First-principles data

monoclinic C18H14N2O2Te2 (P2_1/c, no. 14) | HSE06+D3(BJ) | theoretical Eg^dir: 2.337 eV
monoclinic strontium calcium rhodium sulfide (Sr2CaRhS6) (P2_1/c, no. 14) | DFT-PBEsol | B0: 57 GPa
hexagonal indium lead carbide (In2PbC) (P6_3/mmc, no. 194) | DFT (LDA) | E_form: 0.65 eV per atom
monoclinic indium copper oxide (InCuO) (P2_1/m, no. 11) | MACE-MPA-0 (machine-learned potential) (remark: doubtful: it relaxed to a cell whose proportions differ from the given one's by over 8%) | atomic volume: 18.1 Å³ per atom
CrPt5 (P4/mmm), +1% biaxial strain in the (001) plane, other dimensions held | DFT-r2SCAN (remark: doubtful: the run may have ended in a false, metastable or unconverged electronic or spin state) | magnetic moment per atom: 0.00 μB per atom
hexagonal Zr6RuGa2 intermetallic (P-62m, no. 189) | DFT (LDA) | density of states N(E) averaged over approximately EF ± 0.2 eV: 0.950 states/eV per atom
C5FeO5 (C2/c), at 4 GPa | r²SCAN+D3(BJ) | d_max from O to its first coordination shell: 1.144 Å | change in cell volume: -17.08 %
monoclinic Fe2Mn2NiPdPt2 (C2/m, no. 12) | DFT-HSE06 (remark: doubtful: it relaxed to a cell whose proportions differ from the given one's by over 8%) | magnetic moment per atom: 2.12 μB per atom
tetragonal Ru2Al3 intermetallic (I4/mmm, no. 139), +1.5% [100] uniaxial strain | DFT-r2SCAN | unit cell dimension c: 14.20 Å | crystallographic density Dx: 6.910 g/cc | average distance from each atom to its closest neighbor: 2.548 Å | min. Ru–1NN distance: 2.521 Å | d_max from Ru to its first coordination shell: 3.124 Å | average lateral strain: -0.395 %
monoclinic C18H10Cl2N2O4 (P2_1/c, no. 14), at a pressure of 1.5 GPa | r²SCAN+D3(BJ) | change in cell volume: -7.384 %
cubic AgW3 intermetallic (Fm-3m, no. 225) | DFT-PBEsol | wavenumber of the lowest-lying optical phonon at the Brillouin zone centre (negative if imaginary): 93.05 cm⁻¹
tetragonal iron nitride (Fe3N2) (I4/mmm, no. 139) | DFT-PBEsol | crystallographic density Dx: 7.402 g/cc | average distance from each atom to its closest neighbor: 1.895 Å | unit-cell edge length a: 2.763 Å | unit cell dimension c: 11.49 Å | first-shell ⟨d⟩ at the Fe site: 1.952 Å
monoclinic Ta2WMo6 intermetallic (C2/m, no. 12) | DFT-r2SCAN | E_form: -0.10 eV per atom
rhombohedral chromium fluoride (CrF6) (R-3, no. 148), at a pressure of 6 GPa | HSE06+BSE | lowest direct exciton binding energy: 1.972 eV | optical gap (lowest bright exciton): 2.419 eV
tetragonal InTe2Tl, biaxially strained by -1% in the (100) plane | DFT (LDA) | theoretical band gap: 0.47 eV; vs experimental value: unstrained InTe2Tl (I4/mcm): band gap = 0.86 eV (indirect)
tetragonal hafnium chromium nitride (HfCrN) (P4/nmm, no. 129), +1% [001] uniaxial strain | rMS-RPBEl | atomic volume: 11.8 Å³ per atom
Co4PtAl5 (P4/mmm), +1.6% biaxial strain in the (001) plane, other dimensions held | DFT-r2SCAN | theoretical band gap: 0.00 eV
monoclinic yttrium scandium thallium selenide (YScTl2Se4) (P2/m, no. 10) | B3LYP | theoretical Eg^dir: 2.064 eV
cubic GeNi2S4 (Fd-3m, no. 227), biaxially strained by -1.5% in the (001) plane | r²SCAN+SOC | theoretical band gap: 0.00 eV
orthorhombic FeCo3Ni2 intermetallic (Cmmm, no. 65) | EAM (force field) | atomic volume: 11.1 Å³ per atom
hexagonal calcium copper antimonide (CaCuSb) (P6_3/mmc, no. 194) | WC | density of states N(E) averaged over approximately EF ± 0.2 eV: 0.182 states/eV per atom
rhombohedral S7SeSn3Ti (R3m, no. 160), +2% [0001] uniaxial strain | evGW@r²SCAN | theoretical Eg^dir: 1.770 eV
WNbSi3C5 (P3m1) | PET-OMat-S (machine-learned potential) | G_VRH: 89.38 GPa | VRH-averaged elastic modulus E: 232.6 GPa | elastic tensor component C11: 333.8 GPa | elastic tensor component C12: 108.5 GPa | elastic tensor component C13: 117.0 GPa | elastic tensor component C33: 411.7 GPa
trigonal strontium niobium titanium oxide (Sr3Nb2TiO9) (P-3m1, no. 164) | DFT-HSE06 | E_form: -3.02 eV per atom